Computed values

## Sb₈Te₉ [#166]
rev-vdW-DF2 results
net moment: 0.00 μB per atom

## Sr₂₃Ca₈YO₃₂ [#123]
r2SCAN0 results
volume: 16.1 Å³ per atom

## Ti₈BN₇ [#225]
r2SCAN meta-GGA results
net moment: 0.00 μB per atom

## V₅Te₈ [#12], (010) face
r2SCAN meta-GGA results
surface energy: 0.50 J/m²

## Pa2VS6 [P21/c]
r2SCAN+rVV10 results
density: 6.49 g/cm³
energy above competing phases: -29 meV/atom
cohesive energy: 5.85 eV/atom

## YWN₃ [#15]
r2SCAN meta-GGA results
density: 6.90 g/cm³
energy above competing phases: 14 meV/atom
cohesive energy: 6.50 eV/atom

## forsterite (Mg₂SiO₄) [#62]
HSE06 hybrid DFT results
calculated band gap: 6.70 eV
experiment: band gap 8.7 eV (forsterite, 300 K, normal-incidence specular reflectance)

## Li₃CuO₃ [#136]
r2SCAN+U results
elongation of the equilibrium shape: 1
flatness of the equilibrium shape: 1.82
share of the equilibrium shape on its main form of face: 59 %
mean surface energy of the equilibrium shape: 0.86 J/m²
formation energy of a 5 nm particle: -1.567 eV per atom

## TiFe₂Al₅ [#139], spin polarization neglected
r2SCAN meta-GGA results
volume: 13.7 Å³ per atom

## Sc₂ZrN₃ [#12]
r2SCAN meta-GGA results
net moment: 0.00 μB per atom

## Zr₃InC [#63]
r2SCAN meta-GGA results
volume: 19.2 Å³ per atom

## Mg₇CdZn₄O₁₂ [#156]
r2SCANh results
volume: 9.7 Å³ per atom

## Sb₄Te₃ [#166], (0001) face
r2SCAN+D4 results
surface energy: 0.17 J/m²

## Li₂SnI₆ [#163]
r2SCAN+rVV10 results
shear modulus: 9 GPa
Young's modulus: 24 GPa

## YCoGe [#62]
r2SCAN meta-GGA results
density: 6.83 g/cm³
energy above competing phases: 26 meV/atom
cohesive energy: 4.87 eV/atom
states at Fermi level: 0.46 per eV per atom

## Y₄Mg₃Co₂ [#10]
r2SCAN+rVV10 results
density: 4.20 g/cm³
energy above competing phases: 23 meV/atom
cohesive energy: 3.74 eV/atom
states at Fermi level: 0.71 per eV per atom

## perfluoropentacene (C₂₂F₁₄)
r2SCAN+rVV10 results
energy of formation: -0.69 eV per atom

## La₂Mn₃ZnGe₄ [#132]
r2SCAN meta-GGA results
mean energy of a set of vacancies: 1.39 eV

## Co₇PtSi₁₆ [#225]
r2SCAN meta-GGA results
volume: 12.9 Å³ per atom

## Mg3Zn12GeSe16 [I-4m2]
r2SCANh results
net moment: 0.00 μB per atom

## KZnGaF6 [P312]
r2SCAN meta-GGA results
volume: 15.1 Å³ per atom

## Sm₃GaO₆ [#36]
DFT (PBEsol) results
PBEsol gap of the bands other than f, at the valence in the Hubbard-I limit: 3.6 eV

## C [#71], (011) face
r2SCAN+rVV10 results
semilocal electron affinity: 4.45 eV
semilocal ionisation energy: 5.34 eV
experiment: C (diamond, Fd-3m): electron affinity -1.3 eV (hydrogen-terminated surface); C60 (Fm-3m): ionisation energy 6.17 eV (threshold value)

## SrLa₈Ir₅ [#12], (201̄) face
r2SCAN meta-GGA results
surface energy: 0.54 J/m²